Simulation summary

Calculations on Cd₂Hg₂ZnTe₅ (R3m, No. 160) with PET-OMat-S (machine-learned potential) (remark: without LO-TO splitting) yield a highest phonon wavenumber at q = 0 (without LO–TO splitting) of 169 1/cm.
Calculations on Mg₂CdZnSe₄ (Amm2, No. 38) with PBEsol+SOC yield a calculated minimum direct band gap of 1.326 eV.
Calculations on LaYAl2In2 (P-3m1) with mBEEF (remark: doubtful: it includes the strain energy of another functional's geometry) yield a formation energy of -0.54 eV per atom.
With HISS, we obtain for CoMgSb (F4̄3m, No. 216) an average DOS within approximately ±0.2 eV of the Fermi level of 0.547 states/eV per atom, an average Fermi velocity of 7.370 10⁵ m/s, a Hill-averaged shear modulus G_H of 48.75 GPa, an E_VRH of 126.4 GPa, an elastic stiffness coefficient c11 of 176.3 GPa and an elastic stiffness coefficient c12 of 66.77 GPa.
Calculations on Cd₂Si₂PSbAs₂ (C2, No. 5) with HISS+SOC yield an electron effective mass of 0.19 m0.
With r²SCAN, we obtain for TiNiCuSi₂ (I4̄m2, No. 119) a volume of 13.0 Å^3/atom.
Calculations on In6GaSb2As5 (R3m) with GGA-PBEsol (remark: without LO-TO splitting) yield a highest phonon wavenumber at q = 0 (without LO–TO splitting) of 242 1/cm.
With MACE-MPA-0 (machine-learned potential), we obtain for Hf2TiMoN4 (P2/m) an incompressibility of 246 GPa.
Calculations on MgSc2SiO6 (R-3) with r²SCAN+D3(BJ) yield a formation energy of -3.38 eV per atom.
Calculations on RbPtO₆Br (P312, No. 149) (with the lattice vectors of RbPtO₆I) with GGA-PBEsol (remark: doubtful) yield a static relative permittivity of 12.2.
With HSE, we obtain for L12 Pt₃Pb (remark: without LO-TO splitting) a highest phonon wavenumber at q = 0 (without LO–TO splitting) of 156 1/cm.
With AM05, we obtain for ordered Mg₀.₇₅Cd₀.₂₅O (Cmmm, No. 65) a volume of 10.5 Å^3/atom.